{"compound": "Ru2Co3Ni", "space_group": "Pm, monoclinic", "method": "PET-OMat-S (machine-learned potential)", "formation energy per atom [eV atom⁻¹]": 0.11}